## Ra2AsBr in R-3m
r²SCAN+rVV10, under hydrostatic pressure results
bulk modulus from hydrostatic compression: 27 GPa